First-principles data

crystal; symmetry; method; remark; result
SnGe2SiSe4S4; P2; LAK; -; m_h* (harmonic average over directions) 1.532 m_0
CsRbAuP; Ama2; r²SCAN+D4; -; m_h* (harmonic average over directions) 1.432 m_0
Zn3Cd5SeTe7; Pmm2; mBJ; -; "m_h* (harmonic average over directions) 0.339 m_0; median energy of optical excitations 5.088 eV"
Mg2AgAuIn2Te6; P1; AK13; doubtful; m_h* (harmonic average over directions) 0.679 m_0